First-principles data

Compound  Space group  Method  Result
tetragonal Pd5Au  P4/mmm  WC  calculated band gap Eg 0.00 eV
monoclinic Ir4In3Pb3  P2/m  LDA  N(E) within ~0.2 eV of EF 0.419 states/eV per atom
TiTa4Mo  F-43m  vdW-DF2  lowest optical phonon frequency at Γ (imaginary shown as negative) 49.90 cm⁻¹
In2Al3As3Sb2  Imm2  PET-MAD-S 1.6 (machine-learned potential)  ΔHf -0.38 eV atom⁻¹